NbSi2 (space group P6222) by PBEsol + non-self-consistent spin-orbit coupling on rescaled r2SCAN geometries (remark: not checked against measurements) -> bulk ballistic conductance per area at 300 K (along [0001]) 0.351 ×10¹⁵ S/m²
gaseous dicarbonyl(cyclopentadienyl)(ethyl)ruthenium (RuCpEt(CO)2), C atom (bonded to O and Ru; one of 2 alike), single molecule in vacuum by HSE06 ΔSCF on r2SCAN+rVV10 geometries (remark: its lab check passed, but lacked some of these elements) -> core-level C 1s binding energy (from the vacuum level, calibrated to one measured line) 293.11 eV, core-level C 1s binding-energy shift (relative to C bonded to 4 H in gaseous CH4) 2.27 eV
tantalum nitride (TaN) (space group P-6m2, No. 187), WC structure, uniaxial tensile stress along [0001] superimposed on a constant 8 GPa hydrostatic pressure, stress and strain measured from the pressurized state by DFT (PBEsol) -> true tensile stress (at 15% tensile strain) 91.0 GPa
CN4Si2 (space group Aea2, No. 41), As_i by r2SCAN with HSE06 band edges (remark: a lower state may be missing; the carriers may be the host's own; a charge may not be stable; the host's gap may be too narrow) -> transition level above valence band (-1/-2) 4.36 eV, transition level below conduction band (-1/-2) 1.41 eV